Computed values

Formula  Space group  Theory  Result
B₂BaHfO₆  R3̄c, #167  r²SCAN  spontaneous polarization Ps 0.0 μC cm⁻²
HIO₄Zn  Cc, #9  r²SCAN  Kurtz–Perry effective second-harmonic generation coefficient dKP 2.64 pm/V; d_max for E(2ω) ∥ E(ω) 3.89 pm/V; Miller's delta 0.206 pm/V